[HSEsol] InGa3As4 (P-43m), neutral In vacancy, 32-atom cell (remark: doubtful: the moment doesn't fit the electron count, so bands are partly filled on this k-mesh): calculated widest gap near the Fermi level = 0.472 eV, calculated gap between filled and empty levels = 0.000 eV, net spin moment of the cell = 0.750 μB, largest spin moment on one atom = 0.076 μB; vs measured: In0.25Ga0.75As (alloy, F-43m): band gap = 1.18 eV (film, strained on GaAs, optical measurement)
[HSE06@PBE] ordered Hf0.75Zr0.25O2 (#121), neutral O vacancy (V_O) (next to 1 Hf and 1 Zr), 24-atom supercell: calculated widest gap near the Fermi level = 3.486 eV, calculated gap between filled and empty levels = 2.109 eV